compound; symmetry; case; functional; remark; result
the reaction (CH3)2NNH2* → N(CH3)2* + NH2* on Ru(0001) precovered with 5.9 CH3 per nm²; -; 1.02 nm² cell; harmonic transition-state theory on optB88-vdW//rev-vdW-DF2; "the same calculation in rev-vdW-DF2 missed its lab check on clean surfaces' barriers; any barrier to entering the layer is left out; may be too fast, as any rise to the separated fragments isn't counted"; log10 of the reactive sticking coefficient at 300 °C, neglecting site blocking by the layer -0.1
clean (10-10) surface of wurtzite ZnO; -; "Si atom (in H2ISi; bonded to 2 H and I, and to O of the surface) of reacted SiH2I2 (split into H2ISi (on O and Zn) and I (on Zn)), surface coverage 0.75 nm⁻²"; PBEsol ΔSCF on r2SCAN+rVV10 geometries; "its lab check passed, but had no case like this; other products may be lower"; binding energy Eb of the silicon 2p3/2 level with respect to the vacuum level of the surface without adsorbates (calibrated to one measured line) 106.88 eV
α-cristobalite SiO2(101) surface with 4.9 single silanol groups per nm²; -; band of the antisymmetric deformation of CH3 bonded to Si (6 modes per cell) at the reacting site after the step Hf-O-H* + SiMe3(NMe2) → Hf-O-SiMe3* + HNMe2 (earlier: HfCl4 binds at O-H and loses Cl as HCl, then H2O replaces the grafted group's Cl with OH, releasing HCl (three times)), computational cell 1.6 nm² in area; DFT (PBEsol); "not checked against measurements; another conformer than in r2SCAN+rVV10; a dipole slope is far from the other methods'; the product may have lower forms"; per-cell infrared absorption intensity for light polarized normal to the surface 5.0 km/mol
gaseous PBr; -; name: phosphorus monobromide; binary-encounter-Bethe (BEB) theory on G0W0 levels//ωB97X-D3(BJ); not checked against measurements; "Maxwellian-averaged ionization rate coefficient at an electron temperature of 2 eV 3.6e-16 m³/s; Maxwellian-averaged ionization rate coefficient at an electron temperature of 3 eV 2.7e-15 m³/s; Maxwellian-averaged ionization rate coefficient at an electron temperature of 5 eV 1.5e-14 m³/s; Maxwellian-averaged ionization rate coefficient at an electron temperature of 10 eV 7e-14 m³/s"
HfAl2O5 (amorphous); -; one triplet O2 molecule, lowest-energy site in one cell, centered 1.35 Å from the nearest atom of the pristine glass, shortest contact O–Al 2.11 Å; r2SCAN on r2SCAN+rVV10 geometries; "not checked against measurements; a learned potential made the glass; bonds of the glass change; the search can miss sites where the gas takes an electron or reacts"; solution energy (relative to the free gas, negative if bound) 1.71 eV
aqueous conversion of [CoBr(H2O)5]²⁺ (octahedral, singlet) to [CoBr(H2O)5]²⁺ (octahedral, quintet); -; -; ωB97M-V/SMD//B3LYP-D4 with no outer waters; "not checked against measurements; a species may have a lower form"; standard-state Gibbs free energy change (25 °C) 31.5 kJ/mol
RhSi (rhodium silicide); Pnma, #62; unsupported nanowire of diameter 0.61 nm with its axis along [100], made, Rh6Si6 per period, 12 atoms in total; RPBE on rescaled r2SCAN geometries; not checked against measurements; "energy per atom relative to the bulk crystal at 0 K 0.984 eV atom⁻¹; excess energy normalized by the nominal surface area at 0 K 1.73 J m⁻²"
Ti(OiPr)4 adsorbed on fluorinated bixbyite In2O3(111), with 3.4 bridging F per nm²; -; molecular adsorption, coverage 0.56 nm⁻²; ωB97M-V//r2SCAN+rVV10; "not checked against measurements; a bond of the surface opens"; E_slab+ads − E_slab − E_ads,free -2.97 eV
gaseous CoI3; -; name: cobalt triiodide; G0W0@ωB97X-D3(BJ)//ωB97X-D3(BJ); not checked against measurements; "BE of occupied level 7 (levels counted from the highest, degeneracies grouped) 10.5 eV; BE of occupied level 8 (levels counted from the highest, degeneracies grouped) 10.7 eV; BE of occupied level 9 (levels counted from the highest, degeneracies grouped) 11.2 eV; BE of occupied level 10 (levels counted from the highest, degeneracies grouped) 11.3 eV; BE of occupied level 11 (levels counted from the highest, degeneracies grouped) 11.4 eV; BE of occupied level 12 (levels counted from the highest, degeneracies grouped) 12.3 eV"
cubic diamond (carbon); -; Mg-vacancy complex (MgC–VC), total magnetic moment 0 μB for q = 0 and 1 μB for q = -1, metastable configuration at q = -1; DFT (r2SCAN); "may be a broken-symmetry spin state; such values missed their lab check"; "ΔE_rel at q = 0, initial geometry q = -1 0.11 eV; SHR in charge state 0, from the geometry of charge state -1 1.3; effective vibrational energy ħΩ of the charge 0 state along the 0/-1 configuration coordinate 79 meV; ΔE_rel at q = -1, initial geometry q = 0 0.10 eV; SHR in charge state -1, from the geometry of charge state 0 1.2; effective vibrational energy ħΩ of the charge -1 state along the 0/-1 configuration coordinate 79 meV"
gaseous Fe(C15H19O)(C5H5) (C15H19O has SMILES c1c[cH-]c(OC2C3CC4CC(C3)CC2C4)c1); -; from the P21/c crystal, 4 f.u. per primitive cell; rev-vdW-DF2; -; "permanent electric dipole moment (μ) 1.37 D; average length of the Fe–C bonds 2.038 Å"
zinc-blende SiGe; -; Pd incorporated on the Si sublattice (PdSi), an ordered alloy, charge -1, spin 1/2, about C1 symmetry, nucleus: Ge with 3 Si at 2.38 to 2.41 Å and 1 Pd at 2.42 Å, 2.42 Å from the atom with the most spin; r2SCAN on HSE06 geometries; "not the lowest state that a search found; the ground state is unsure; sensitive to the k-mesh; rough, as it's sensitive to the k-mesh; the isotropic part lacks core polarization"; "isotropic component of the germanium-73 hyperfine tensor -90.6 MHz; b(⁷³Ge) (hyperfine tensor with A∥ = a + 2b) -9.30 MHz"